Simulation summary

| Formula | Space group | System | Theory | Result |
|---|---|---|---|---|
| cubic AlCoIrMn | #216 | V_Al^×, 32-atom cell | PBEsol+DMFT | maximum PM-phase persistent d-shell moment 3.518 Bohr magnetons; maximum instantaneous local moment of a d shell 3.697 Bohr magnetons |
| FeMn5 | - | (010) surface slab, about 11 Å thick, with Cr for the outermost Mn | PBEsol+DMFT | maximum PM-phase persistent d-shell moment 1.109 Bohr magnetons; maximum instantaneous local moment of a d shell 2.471 Bohr magnetons; quasiparticle mass enhancement factor m*/m_b 1.852 |